tungsten carbide (P-6m2) (WC-type, uniaxial tension along [10-11], other stress components relaxed) was studied in DFT (r2SCAN), where its bond distance r_W–C (bond with the largest elongation, ε_tensile = 12.5%) equals 2.554 Å, its bond distance r_W–C (bond with the largest elongation, ε_tensile = 13.8%) equals 2.610 Å and its bond distance r_W–C (bond with the largest elongation, ε_tensile = 15%) equals 2.664 Å.